Computed values

tetragonal BaCa2Al in P4/mmm, #123, on the lattice of BaCa2Mg; PBEsol; resistivity from phonons at 300 K (in the basal plane) 61.41 μΩ cm; resistivity from phonons at 300 K (along c) 72.37 μΩ cm; electron-phonon coupling constant λ 0.613; electrons' mean free path at 300 K 3.113 nm
rhombohedral NaGeCl3 in R3c, #161; PBEsol; energy of formation -1.3 eV per atom
tetragonal Pb6CdTe7 in I4/mmm, #139; vdW-DF; calculated smallest direct gap 0.954 eV
orthorhombic Ta4Cu in Fmmm, #69; HSE06; density of states within about 0.2 eV of the Fermi level 0.891 states/eV per atom
rhombohedral Y2Ir3Zn in R-3m, #166; MACE-MPA-0 (machine-learned potential); volume 18 Å³ per atom
HfIrGe in P-6m2; mBEEF; density of states within about 0.2 eV of the Fermi level 0.618 states/eV per atom; mean Fermi velocity 4.469 10⁵ m/s
Nb3Cu in Cmmm; PBEsol; bulk modulus 176 GPa
tetragonal Sr2CuInO3Se in P4/nmm, #129; r²SCAN; energy of formation -2.0 eV per atom